RPBE predicts that Co segregant at the Σ11 (332)[1-10] STGB in fcc Cu (A = 1.20 nm² per solute) (remark: the same calculation in r2SCAN missed its lab check) has a segregation energy at the most stable site, relative to a substitutional site in bulk Cu (negative = favorable segregation) of 0.00 eV.
r2SCAN predicts that the C–H complex (C_O–H_i) in Hf1 O4 Zr1 in Pc, no. 7 (polar orthorhombic phase, Hf and Zr in alternate (001) planes, charge -3, at a 4-fold site of O, C1 symmetry, atom: the defect's C, with 2 Zr and 2 Hf as neighbours) (remark: the structure may be metastable in r2SCAN) has an Einstein frequency along the stiffest axis (all other atoms fixed) of 781 cm-1, a ν̃_E (intermediate-stiffness axis, all other atoms fixed) of 706 cm-1 and an Einstein wavenumber along the softest principal axis (all other atoms fixed) of 651 cm-1.